Simulation summary

r2SCAN meta-GGA run on Ti2Pt2SnSi in Pm, no. 6 finished: volume = 18.3 Å^3/atom